compound & method & remark & result \\
\hline
P-6m2 MoP(0001) on R3m MoS2(0001) & r2SCAN+rVV10 & - & minimum distance across the interface d$_{min}$ 2.43 Å; interface dipole barrier -0.59 eV \\
Si(110) on a ZnSe(110) substrate & r2SCAN+rVV10 & - & work of separation per unit area 1.82 J m-2; minimum distance across the interface d$_{min}$ 2.36 Å; interface dipole barrier 0.34 eV \\
tetragonal ZrO$_2$(001) deposited on Bi$_2$O$_2$Te(112) & r2SCAN+rVV10 with HSE06 band edges & - & valence band offset of the film with respect to the substrate -3.95 eV \\
Mo(110)/BaWO$_4$(001) interface & r2SCAN+rVV10 & - & interlayer distance at the interface 1.47 Å \\
amorphous Y$_{0.7}$Nb$_{0.3}$O$_{1.8}$/4H-SiC stack & dielectric-dependent PBE0 & a learned potential made the glass & theoretical E$_g$ (insulator) 5.414 eV \\
Pt(111)/BaO(110) interface & r2SCAN+rVV10 & this method failed a lab check: a work of adhesion's change between two substrates & interface separation energy 1.45 J m-2; min(W$_{sep}$, 2γ_metal) 1.45 J m-2; equilibrium wetting angle θ$_{eq}$ 108 deg \\
hexagonal C(0001) on a ScAlN$_2$(010) [wurtzite (10-10)] substrate & r2SCAN+rVV10 & this method failed a lab check: work of separation & work of separation per unit area 0.55 J m-2 \\
Si$_2$N$_2$O(110) deposited on MgNb$_2$O$_6$(010) & r2SCAN+rVV10 with HSE06 band edges & - & valence band offset of the film with respect to the substrate 1.94 eV; conduction band offset of the film with respect to the substrate 3.41 eV \\